When an O atom (bonded to 2 In and 1 Ga; 3.19 Å from the defect) at interstitial H (charge +1; as a hydroxyl; nearest metals Zn at 2.3 Å, Zn at 2.4 Å, Ga at 2.5 Å, In at 2.9 Å and In at 2.9 Å) in amorphous InGaZnO_x (In/Ga/Zn molar ratio 2/1/3) is calculated with r²SCAN (remark: not checked against measurements; a learned potential made the glass; without the cell's charged background, about 0.2 eV higher per unit of positive charge; with the core hole its sign may differ), the initial-state O 1s binding-energy shift (relative to its element's mean in the defect-free film) is -0.26 eV and the initial-state O 1s binding-energy shift (relative to the same atom without the defect) is 0.03 eV. We ran harmonic transition-state theory on r2SCAN+rVV10//rev-vdW-DF2 on the dissociation of adsorbed Al(C2H5)3Br into adsorbed Al(C2H5)2Br and C2H5 on the Al-terminated Al3Ta(110) surface (remark: the same calculation in rev-vdW-DF2 missed its lab check on barriers; only an estimate, as no saddle converged) and found that its log10 of the forward rate constant in s⁻¹ (200 °C) is 7.6, its log10 of the forward rate constant in s⁻¹ (300 °C) is 8.6, its log10 of the forward rate constant in s⁻¹ (400 °C) is 9.2 and its log10 of the backward rate constant in s⁻¹ (300 °C, per site at unit coverages) is 2.5. We ran optB88-vdW//rev-vdW-DF2 on the reaction BN* → B* + N* on Al-terminated γ-TiAl(110) (remark: the same calculation in rev-vdW-DF2 missed its lab check) and found that its activation barrier from the adsorbed reactant is 0.80 eV. We ran r2SCAN+rVV10 on MoO2Cl2 adsorbed on a full inhibitor layer of aniline (bound by aniline → C6H6N* + ½ H2; 2.0 per nm²) on bare Co(0001) (1.47 nm² cell) (remark: not checked against measurements; the inhibitors move aside, over an unknown barrier) and found that its molecular adsorption energy (negative if bound) is -1.93 eV. When the dissociative attachment process e + GeH2I2 → H⁻ + GeHI2 in the gas phase is calculated with r2SCAN-D4//ωB97X-D3(BJ) (remark: not checked against measurements), the thermochemical threshold energy at 0 K is 2.38 eV. We ran r2SCAN+rVV10 on a polar o-phase (Pca21) ZrO2 (111) film with 5 layers of metal ions and vacuum on both sides (polar c axis, 4 O replaced with F (2 F per O) on each face of a 46 Å² surface cell) (remark: not checked against measurements) and found that its spacing between cation layers 1 and 2 (counted from the polarization's positive face) is 3.078 Å, its spacing between cation layers 2 and 3 (counted from the polarization's positive face) is 2.985 Å, its spacing between cation layers 3 and 4 (counted from the polarization's positive face) is 2.987 Å and its spacing between cation layers 4 and 5 (counted from the polarization's positive face) is 3.249 Å. We ran optB86b-vdW on r2SCAN geometries on a substitutional lithium impurity at the silicon site in tantalum disilicide (TaSi2) (#180) (rich limits from the elemental reference phases or the onset of spontaneous vacancy formation, neglecting secondary compound phases) (remark: not checked against measurements) and found that its solution energy (Ta-rich, Li from bulk Li) is 0.09 eV and its solution energy (Si-rich, Li from bulk Li) is 0.77 eV. When the etch step (*O)3Zr(OH) + HF(g) → (*O)3ZrF + H2O(g) (HF replacing OH; Zr in place of the reacting Si atom) on α-cristobalite SiO2(101) at a single-silanol coverage of 4.9 groups/nm² (cell area 1.63 nm²) is calculated with HSE06-D3(BJ)//r2SCAN+rVV10 with a CCSD(T) cluster correction (remark: not checked against measurements), the reaction energy (from the separated reactants to the separated products) is -0.49 eV, the reaction energy (from the separated reactants to the adsorbed products, before desorption) is -1.17 eV and the desorption energy of the gaseous product is 0.68 eV. When interstitial H at the Σ7 (321)[-111] symmetric tilt grain boundary in CsCl-type RuAl (1.0 solute atoms/nm²) is calculated with PBEsol + Landauer transport (remark: the same calculation in r2SCAN missed its lab check on pure metals' clean boundaries; may not be converged), the specific resistance added to the clean boundary's is 0.13 fΩ m², the specific resistance is 1.20 fΩ m², the mean electron reflection probability is 62.1 % and the Landauer conductance per area is 0.5180 ×10¹⁵ S/m². When Si on Al's site in alpha-Al2O3 (R-3c) (charge -1, atom: Si with 3 O at 1.72 Å, part of the defect) is calculated with PBEsol ΔSCF on r2SCAN geometries (remark: such values missed their lab check; the frozen core may make Si's shifts 10 to 20% too large), the core-level Si 2p binding-energy shift (relative to Si on Al's site at charge +1) is -3.18 eV. We ran ωB97M-V//ωB97X-D3(BJ) on gaseous IrCp(py) (name: (cyclopentadienyl)(pyridine)iridium) (remark: the ion is at best metastable) and found that its C 2p share of the extra electron's orbital in the rearranged anion is 79 %, its Ir 5d share of the extra electron's orbital in the rearranged anion is 19 % and its root-mean-square radius of the extra electron's orbital in the rearranged anion is 2.3 Å. When a magnesium interstitial in tetragonal lead(II) titanate (#99) is calculated with r2SCAN with HSE06 band edges (remark: a lower state may be missing; a further charge may be stable), the highest stable charge is 2 e and the lowest stable charge is 0.00 e. When Co at the Σ13 (320)[001] symmetric tilt grain boundary in fcc Cu (substituting for Cu 2.7 Å from the boundary plane, one solute atom per 0.69 nm²) is calculated with r²SCAN (remark: this method missed its lab check), the segregation energy from a substitutional site in bulk Cu (negative if bound) is 0.00 eV. When the gas-phase reaction Se(SMe)2 → Se(SMe) + SMe is calculated with a collision-limit estimate on ωB97M(2)//PBE0-D3(BJ) (remark: not checked against measurements), the log10 of an upper bound on the high-pressure rate constant in s⁻¹ (200 °C) is -4.4, the log10 of an upper bound on the high-pressure rate constant in s⁻¹ (300 °C) is -0.3 and the log10 of an upper bound on the high-pressure rate constant in s⁻¹ (400 °C) is 2.5. We ran r2SCAN + T-matrix and Boltzmann transport on B on Si's site in 4H-SiC (P63mc) (4H polytype, hexagonal (h) Si site, charge -1, no free-carrier scattering, 1e20 defects/cm³) (remark: this method missed its lab check on dopants that give free carriers; the defect's scattering is probably a little low) and found that its mean phonon-defect scattering rate from the force-constant change alone (2 THz) is 0.0097 ns⁻¹, its mean phonon-defect scattering rate from the force-constant change alone (3 THz) is 0.054 ns⁻¹, its mean phonon-defect scattering rate from the force-constant change alone (4 THz) is 0.19 ns⁻¹, its mean phonon-defect scattering rate from the force-constant change alone (6 THz) is 1.4 ns⁻¹, its mean phonon-defect scattering rate from the force-constant change alone (8 THz) is 8.0 ns⁻¹ and its mean phonon-defect scattering rate from the force-constant change alone (12 THz) is 38 ns⁻¹. We ran B3LYP-D4/C-PCM on the first transition state of Sn-O bond breaking in the aqueous etching of SnO2 by HF (modeled with the Sn(OH)2F-OSn(OH)3 cluster) (3 further explicit waters, etchant at 1 mol/L, a path on which the metal first binds the new group; at this point: Sn-F forms and 2 H transfers) and found that its Sn-O distance (bond to the leaving group) is 2.149 Å, its magnitude of the imaginary frequency is 57 cm-1, its Sn-F distance (forming bond) is 3.090 Å and its angle between the forming bond and the bond to the leaving group is 78 degrees.